rhombohedral Ba5C12N12O12Sr in R3 was studied in HSE, where its calculated minimum vertical gap between the valence and conduction bands equals 6.04 eV. LaSnH in Cmcm was studied in r²SCAN, where its magnetization M equals 0.0 μ_B/atom.